Computed values

Within rMS-RPBEl, CaMg2Pt3 [P4/mmm] (on the lattice of CaMg2Au3) is found to have a D(E) averaged from about 0.2 eV below to about 0.2 eV above EF of 0.431 states/eV per atom.

MgAg2Al2 [C2/m] was studied in DFT-HSE06, where its volume per atom equals 17.8 Å^3/atom.